Calculated properties

Rh2Al5 (P63/mmc), Pd substituting for Al (next to 8 Al and 4 Rh), 1 in 20; PET-MAD-S 1.6 (machine-learned potential); substitution energy -0.3 eV
Mg2Pd9In (P4/mmm), Ag substituting for In, 1 in 4; PET-OMat-S (machine-learned potential); substitution energy 1.6 eV
PbSe2 (I4/mcm), Zr substituting for Pb, 1 in 8; hybrid DFT (HSE06) (remark: doubtful); substitution energy -1.3 eV
tetragonal HfRh₄Zn₂Al (P4/mmm, No. 123), germanium on the aluminum site (Ge_Al), 1 in 4; GAM (remark: doubtful: it includes the strain energy of another functional's geometry); substitution energy 0.1 eV
VIr3 (Pm-3m), Na substituting for V, 1 in 8; SCAN+rVV10 (remark: doubtful: it includes the strain energy of another functional's geometry); substitution energy 3.8 eV
La3CuGeS7 (P63), Bi substituting for S (site 2 of 3), 1 in 14; DFT-PBEsol; substitution energy 4.1 eV
Hf2InTe4 (P2/m), Ta substituting for Hf (site 1 of 2), 1 in 8; DFT (r2SCAN); substitution energy 2.0 eV
monoclinic Cu₂ZnSnSe₃Te (Cm, No. 8), arsenic on the tellurium site (As_Te), 1 in 4; PET-MAD-S 1.6 (machine-learned potential); substitution energy 0.6 eV